rhombohedral Y3Au2Al7 (space group R-3m); r²SCAN; ħω_p (intraband, unscreened) 3.91 eV; lowest principal unscreened plasma frequency 3.34 eV; lowest plasmon excitation energy 14.41 eV; solar absorptance αs (opaque) 40 %; VLT (10 nm film) 17 %; spectral width of the indefinite-permittivity range 0.00 eV
monoclinic Ba4RhI4 (space group C2/m); r²SCAN+rVV10; ħω_p (intraband, unscreened) 1.41 eV; lowest principal unscreened plasma frequency 0.22 eV; lowest plasmon excitation energy 1.01 eV; interband absorption onset energy 1.37 eV; transparency window width above the plasmon energy 0.36 eV; solar absorptance αs (opaque) 78 %
monoclinic Sr2GeAsP (space group P2_1/m); r²SCAN+rVV10; ħω_p (intraband, unscreened) 3.16 eV; lowest principal unscreened plasma frequency 0.73 eV; lowest plasmon excitation energy 12.84 eV; solar absorptance αs (opaque) 60 %; VLT (10 nm film) 56 %; spectral width of the indefinite-permittivity range 1.04 eV
La2RhIr3Sn4 (space group P-4m2); r²SCAN; ħω_p (intraband, unscreened) 3.65 eV; lowest principal unscreened plasma frequency 2.08 eV; lowest plasmon excitation energy 14.34 eV; solar absorptance αs (opaque) 44 %; VLT (10 nm film) 30 %; spectral width of the indefinite-permittivity range 0.00 eV
tetragonal YSc2Al2 (space group P4/mbm); r²SCAN; ħω_p (intraband, unscreened) 2.78 eV; lowest principal unscreened plasma frequency 2.33 eV; lowest plasmon excitation energy 13.73 eV; Q_LSP (−ε′/ε″) at 633 nm 0.26; solar absorptance αs (opaque) 44 %; VLT (10 nm film) 41 %
TiPd2CuAu (space group P21/m); r²SCAN; ħω_p (intraband, unscreened) 3.69 eV; lowest principal unscreened plasma frequency 3.15 eV; lowest plasmon excitation energy 10.16 eV; solar absorptance αs (opaque) 41 %; VLT (10 nm film) 16 %; spectral width of the indefinite-permittivity range 0.00 eV
hexagonal PdPtAg2 (space group P6_3/mmc); r²SCAN; ħω_p (intraband, unscreened) 6.57 eV; lowest principal unscreened plasma frequency 5.32 eV; Q_LSP (−ε′/ε″) at 633 nm 0.53; solar absorptance αs (opaque) 33 %; VLT (10 nm film) 30 %; spectral width of the indefinite-permittivity range 0.00 eV
tetragonal SrCu4Ag8 (space group I4/mmm); r²SCAN; ħω_p (intraband, unscreened) 6.04 eV; lowest principal unscreened plasma frequency 5.60 eV; lowest plasmon excitation energy 7.18 eV; Q_LSP (−ε′/ε″) at 633 nm 2.4; solar absorptance αs (opaque) 21 %; VLT (10 nm film) 46 %